{"compound": "clean amorphous InGaZnO₄ surface", "system": "surface O atom (bonded to Ga, and to Si of the adsorbate; 0.3 Å below the adsorbate-free surface's top heavy atom) beside reacted SiHCl3 (split into Cl2HSi (on O and Zn) and Cl (on Ga)), areal coverage of 0.86 per square nanometer", "method": "r2SCAN ΔSCF on r2SCAN+rVV10 geometries", "remark": "its lab check passed, but had no case like this; one small patch, and a learned potential made the glass; other products may be lower", "core-level O 1s binding energy (from the vacuum level of the adsorbate-free surface, calibrated to one measured line) [eV]": 537.35, "core-level O 1s binding-energy shift (relative to the substrate's own line) [eV]": 1.31, "initial-state part of the O 1s shift (relative to the substrate's own line) [eV]": 0.31, "final-state (screening) part of the O 1s shift (relative to the substrate's own line) [eV]": 1.00}
{"compound": "CH₃-terminated amorphous SiO₂ (4.1 Si-CH₃ nm⁻²)", "system": "surface O atom (bonded to 2 Si, and to Hf of the adsorbate; 1.5 Å below the adsorbate-free surface's top heavy atom; one of 2 alike) beside intact adsorbed HfCl4, areal coverage of 0.69 per square nanometer", "method": "r2SCAN+rVV10", "remark": "one small patch, and a learned potential made the glass; at best metastable, as a reacted form is lower", "shortest bond length O-Si [Å]": 1.63, "longest bond length O-Si [Å]": 1.66, "bond length O-Hf (to the adsorbate) [Å]": 2.35}